First-principles data

[r2SCAN meta-GGA] orthorhombic Zn2Pt2Ta (Cmmm): (V_xx − V_yy)/V_zz at the Ta site = 0.11, V_zz(Pt) = -12.0 ×10²¹ V/m², (V_xx − V_yy)/V_zz at the Pt site = 0.31
[r2SCAN meta-GGA] orthorhombic Zn2Au8Si (Immm): (V_xx − V_yy)/V_zz at the Si site = 0.20
[r2SCAN meta-GGA] orthorhombic PtCoVNb (Pmmm): (V_xx − V_yy)/V_zz at the Co site = 0.08
[r2SCAN meta-GGA] orthorhombic Sn3Ir2NiSc2La (Amm2): (V_xx − V_yy)/V_zz at the La site = 0.72
[r2SCAN meta-GGA] V2Pt (Fmmm): (V_xx − V_yy)/V_zz at the V site = 0.34, V_zz(Pt) = 3.85 ×10²¹ V/m², (V_xx − V_yy)/V_zz at the Pt site = 0.45
[r2SCAN meta-GGA] La2Pt6GeB (I4mm): (V_xx − V_yy)/V_zz at the La site = 0.53, highest-frequency La NQR line = 1.78 MHz
[r2SCAN+rVV10] orthorhombic HgC10N2H8Br2 (Cmmm): (V_xx − V_yy)/V_zz at the N site = 0.26, V_zz(Hg) = -27.6 ×10²¹ V/m², (V_xx − V_yy)/V_zz at the Hg site = 0.26
[r2SCAN meta-GGA] tetragonal Zn2AuCa4 (I4/mmm): (V_xx − V_yy)/V_zz at the Ca site = 0.10, V_zz(Au) = 16.5 ×10²¹ V/m², (V_xx − V_yy)/V_zz at the Au site = 0.00